DFT results

Crystal & Space group & Case & Theory & Lattice constant a [Å] & Unit-cell edge length c [Å] & Crystal density [g/cm3] & Average nearest-neighbor distance [Å] & Shortest P–X distance (X in the first shell) [Å] & Distance from P to its farthest first-shell neighbor [Å] \\
\hline
Al$_{2}$BP$_{3}$ & P3m1, trigonal & external pressure of 4.5 GPa & r²SCAN & 3.596 & 9.034 & 2.588 & 2.146 & 1.955 & 2.335 \\